amorphous In-Zn oxide (In:Zn = 2:1), H atom (of a hydroxyl; nearest O at 0.975 and 2.02 Å; its O has Zn at 1.96 Å (which has 4 O), In at 2.30 Å (6 O), In at 2.30 Å (5 O)) at interstitial H (charge +1; as a hydroxyl; nearest metals In at 2.6 Å, Zn at 2.6 Å, In at 2.7 Å, In at 2.7 Å and In at 3.0 Å); LAK on r2SCAN geometries (remark: such values missed their lab check, which had only other elements; a learned potential made the glass; includes a lasting rearrangement of the glass); quadrupolar coupling C_Q(²H): 0.266 MHz; EFG asymmetry parameter η: 0.05
amorphous In-Ga-Zn-O (In:Ga:Zn = 2:3:1), H atom (neighbours Ga at 1.63 Å (which has 3 O), In at 1.96 Å (4 O); nearest O at 2.59 and 2.60 Å) at interstitial H (charge -1; as H on metal; nearest metals Ga at 1.6 Å, In at 2.0 Å, Zn at 3.0 Å, Ga at 3.1 Å and In at 3.5 Å); HSE06 on r2SCAN geometries (remark: such values missed their lab check, which had only other elements; a learned potential made the glass; usually not the lowest form at this charge; includes a lasting rearrangement of the glass); quadrupolar coupling C_Q(²H): 0.072 MHz; EFG asymmetry parameter η: 0.32